MnFeNi2 (space group R3m, rhombohedral), (11-20) face, 7.3 Å thick film / optPBE-vdW (remark: doubtful: it includes the strain energy of another functional's geometry) / surface energy 2.37 J/m²